First-principles data

formula & system & measured & theory & remark & result \\
\hline
α-cristobalite SiO$_{2}$(101) with 4.9 Q3 silanols (single Si-OH) per nm² & reaction OH* + MeSO3H → O3SMe* + H2O (surface group's replacement), periodic surface cell, 1.63 nm² & - & r2SCAN+rVV10 & - & zero-point correction to the activation barrier (from the adsorbed state) 0.01 eV; zero-point correction to the transition-state energy (relative to the separated reactants) 0.05 eV; zero-point correction to the adsorption energy before reaction 0.04 eV; zero-point correction to the reaction energy (from the separated reactants to the separated products) -0.05 eV \\
D022 TaPd$_{3}$ & - & a = 3.89 Å (TiAl3 type (DO22)) & RPBE & - & lattice constant a 3.9539 Å; lattice constant c 8.1225 Å \\
one Zr atom on free-standing monolayer graphene with three missing atoms forming a trivacancy & as-landed position, N$_{sheet}$ = 69 with PBC & - & r2SCAN+rVV10 & - & work function (on the atom's side) 4.20 eV \\
decomposition of surface-bound AlH$_{2}$Br to surface-bound AlH$_{2}$ and bromine adatom on Mo(110) & - & - & harmonic transition-state theory on r2SCAN+rVV10//rev-vdW-DF2 & the same calculation in rev-vdW-DF2 missed its lab check on barriers; only an estimate, as no saddle converged & log10 of the forward rate constant in s⁻¹ (200 °C) 12.4; log10 of the forward rate constant in s⁻¹ (300 °C) 12.6; log10 of the forward rate constant in s⁻¹ (400 °C) 12.8; log10 of the backward rate constant in s⁻¹ (300 °C, per site at unit coverages) 8.6; log10 of the reaction probability per collision from the gas (300 °C) 0.0 \\
Zn-Hf codoped zincblende AlN with 12.5% and 12.5% of the cations replaced, respectively & stress-free, Al$_{36}$Zn$_{6}$Hf$_{6}$N$_{48}$ SQS supercell, one configuration & - & HSE06 on r2SCAN+rVV10 geometries & this method missed its lab check & calculated band gap (counting any defect levels) 3.1 eV \\
reaction Ru(dmbd)* + O* → Ru* + CH3C(CH2)C(CH3)CH2O* on Ru(10-15) & dmbd: 2,3-dimethylbutadiene & - & optB88-vdW//rev-vdW-DF2 & this method puts whole depositions too far uphill & reaction energy (each species adsorbed separately) 0.98 eV \\
the reaction TiCpCl3* → Ti(cyclo[CCHCHCHCH])Cl3* + H* on Si-terminated C49-TiSi2(021) (axes a < c < b) & - & - & harmonic transition-state theory on optB88-vdW//rev-vdW-DF2 & the same calculation in rev-vdW-DF2 missed its lab check on barriers; further bonds break past the saddle & log10 of the forward rate constant in s⁻¹ (200 °C) 3.5; log10 of the forward rate constant in s⁻¹ (300 °C) 5.0; log10 of the forward rate constant in s⁻¹ (400 °C) 6.0; log10 of the backward rate constant in s⁻¹ (300 °C, per site at unit coverages) -2.5; log10 of the reaction probability per collision from the gas (300 °C) -7.9 \\
one tin atom on an unsupported 1H-phase NbS$_{2}$ monolayer with one sulfur vacancy on the upper side & - & - & r2SCAN+rVV10 on rev-vdW-DF2 geometries & this method missed its lab check; noisy, as this method makes the sheet falsely magnetic & binding energy (at its deepest site, against the free atom, positive if bound) 3.59 eV; energy relative to the free atom (at the transition state for passing through) 0.68 eV; energy relative to an adatom on the pristine sheet (at its deepest site) 0.26 eV; energy relative to an adatom on the pristine sheet (at the transition state for passing through) 4.53 eV \\
gas-phase electron-impact reaction e + RuH$_{2}$(CO)$_{3}$ → RuH$_{2}$(CO)$_{2}$⁺ + CO + 2e with rearrangement of the cation & - & - & CCSD(T)//ωB97X-D3(BJ) & not checked against measurements & thermochemical threshold energy at 0 K 9.81 eV \\
InGaZnO$_{4}$ (amorphous) & O atom (bonded to 4 In; 3.09 Å from the defect) at interstitial H (charge +1; as a hydroxyl; nearest metals In at 2.4 Å, In at 2.7 Å, Zn at 2.8 Å, Ga at 2.8 Å and In at 2.9 Å) & - & r²SCAN & not checked against measurements; a learned potential made the glass; without the cell's charged background, about 0.2 eV higher per unit of positive charge; with the core hole its sign may differ & initial-state O 1s binding-energy shift (relative to its element's mean in the defect-free film) -0.26 eV; initial-state O 1s binding-energy shift (relative to the same atom without the defect) 0.10 eV \\
180° domain wall on (100) in ferroelectric orthorhombic Pca2_1 Hf$_{0.5}$Zr$_{0.5}$O$_{2}$ with Si substituted for Hf at the wall & with the tetragonal pattern reversed and the polar layers in register, cations ordered in planes that alternate along c, charge 0, defect at (0, 0, 0) of the non-polar parent's cell, one defect per 51 Å² of wall & - & r2SCAN+rVV10 & - & shortest bond of Si (at its best place at the wall) 1.64 Å; Bader charge of Si (at its best place at the wall) 3.27 e; shortest bond of Si (in its preferred domain) 1.67 Å; Bader charge of Si (in its preferred domain) 3.30 e \\
amorphous oxide with a metal composition of In:Ga:Zn = 1:1:2 & Zn atom (bonded to 4 O; 2.34 Å from the defect) at interstitial H (charge -1; as H on metal; nearest metals Zn at 1.7 Å, In at 2.1 Å, Zn at 2.3 Å, Ga at 2.6 Å and In at 3.2 Å) & - & r²SCAN & not checked against measurements; a learned potential made the glass; usually not the lowest form at this charge; without the cell's charged background, about 0.2 eV higher per unit of positive charge; with the core hole its sign may differ & initial-state Zn 1s binding-energy shift (relative to its element's mean in the defect-free film) 0.12 eV; initial-state Zn 1s binding-energy shift (relative to the same atom without the defect) -0.17 eV \\